First-principles data

1. chalcopyrite CuInS2 in I-42d, (001) surface, ending in half a plane of CuIn over 2 S, from the bulk band edges: HSE06 hybrid DFT ionization potential 4.9 eV; vs lab value: CuInS2 (I-42d): ionisation energy = 5.05 eV
2. La2MgTe4 in I-42d, (101) surface, ending in half a plane of La over Te, from the bulk band edges: HSE06 hybrid DFT ionization potential 4.6 eV
3. Gd2B4O9 in P-1, (010) slab, terminated by O over Gd, from the bulk band edges: HSE06 hybrid DFT ionization potential 7.0 eV
4. parawollastonite (CaSiO3) in P21/c, (100) surface, ending in O over Si, 2 O and O, from the bulk band edges: r2SCAN meta-GGA ionization potential 8.3 eV